| Formula | Case | Theory | Remark | Result |
|---|---|---|---|---|
| bare (111)-oriented copper surface | ordered monolayer of the phosphonic acid C2H7O3P (R-PO(OH)2 → RPO3H* + ½ H2, R = ethyl), surface density 3.64 molecules per nm², 1 in each cell | rev-vdW-DF2 | - | mean number of surface anchoring bonds 3 per molecule; average adsorbate–substrate bond length d(O–Cu) 2.16 Å |
| anatase-type TiO$_2$ with a clean exposed (101) plane | ordered monolayer of the thiol C2H6S (R-SH → RS* + H*, R = ethyl, H* on a surface anion), surface density 3.45 molecules per nm², 2 in each cell | rev-vdW-DF2 | protons moved, so the layer isn't quite the equation's product | mean number of surface anchoring bonds 1 per molecule; average adsorbate–substrate bond length d(S–Ti) 2.79 Å |
| bare monoclinic HfO2(001) | ordered monolayer of the thiol C6H6S (R-SH → RS* + H*, R = phenyl, H* on a surface anion), 3.79 molecules per nm², 2 per cell | rev-vdW-DF2 | - | mean number of surface anchoring bonds 2 per molecule; average adsorbate–substrate bond length d(S–Hf) 2.82 Å |
| bare (0001)-oriented ruthenium surface | ordered monolayer of the carboxylic acid C7H6O2 (R-COOH → RCOO* + ½ H2, R = phenyl), surface density 3.97 molecules per nm², 2 in each cell | rev-vdW-DF2 | - | mean number of surface anchoring bonds 2 per molecule; average adsorbate–substrate bond length d(O–Ru) 2.08 Å |